Calculations on Zn₄SSe₃(010) surface (Cm) (3.9 Å slab) with hybrid DFT (HSE06) yield a surface energy of 0.29 J/m2.